Computed values

AlIn2P2As (P3m1), (11-20) surface, 4.2 Å slab / PW91 / EA: 3.51 eV
CuPt-ordered Ga2PAs (R3m) / PBE+D3(BJ) (remark: doubtful: it includes the strain energy of another functional's geometry) / formation energy per atom: -0.34 eV/atom
ordered WTe1.25Se0.75, atomically thin sheet / Stillinger-Weber (force field) (remark: doubtful: the cell and its end members may not have kept one structure) / enthalpy of mixing from the two-dimensional end members WTe2 and WSe2 of the same structure type: 26.63 meV/atom
CdTl2GeTe4 (I-42m), (100) surface, 12.5 Å slab / MACE-MPA-0 (machine-learned potential) / specific surface energy: 0.07 J/m2
B2 AlCo (Pm-3m) / DFT (PBEsol) / mass per unit volume: 6.344 g/cc / nearest-neighbor distance averaged over all atoms: 2.444 Å / average distance d_avg from Al to the 8 nearest atoms: 2.444 Å; vs lab value: density 6.14 g/cm³ (B2, from lattice parameters)
rock-salt zinc oxide, (001) surface, 6.4 Å slab / PBEsol+D3(BJ) / calculated energy band gap: 1.06 eV; vs lab value: bulk ZnO (P63mc): band gap 3.3 eV (298 K)
Sn3HfSe2S6, atomically thin sheet / HSE06@PBE / EA: 5.55 eV
MoWTaN3 (P3m1), neutral vacancy on the tungsten sublattice (V_W), vs. pure elements, 24 atoms/cell / DFT (PBEsol) / formation energy: -0.78 eV
beta-silicon nitride, (0001) surface, 7.3 Å slab / HSE06 hybrid DFT / calculated energy band gap: 3.13 eV; vs lab value: bulk Si3N4 (amorphous): band gap 5.0 eV (stoichiometric)
HgZnSe2 (R3m) / HSEsol / calculated widest band gap in the vicinity of the Fermi level: 0.614 eV / calculated occupied-unoccupied gap: 0.614 eV
ordered Sn0.25Ge0.75O2 (C2/m) / r2SCAN meta-GGA / conduction-band effective mass: 0.24 m_0
magnesium antimonate (P4_2/mnm), (100) surface, 7.0 Å slab / DFT (PBEsol) / specific surface energy: 1.29 J/m2
barium sulfide (P6_3/mmc), (11-20) surface, 4.4 Å slab / WC / EA: 2.15 eV; vs lab value: BaS (cubic, Fm-3m): electron affinity 0.84 eV (800 K)
Hf2SnS6 (C2/m), sheet, 2 layers / r²SCAN+D3(BJ) / cleavage energy E_cl: 0.32 J/m2
SnGeSi (C2) / vdW-DF-C09 / DOS within ~0.4 eV of E_F: 0.105 states/eV per atom
Ga2AlIn2ScN6 (Cm), carbon-for-nitrogen substitution (C_N) (next to 3 In and 1 Sc), 1/18 substitution / DFT (PBE) (remark: doubtful) / total spin magnetic moment of the cell: 0.329 μ_B / maximum spin magnetic moment on a single atom: 0.081 μ_B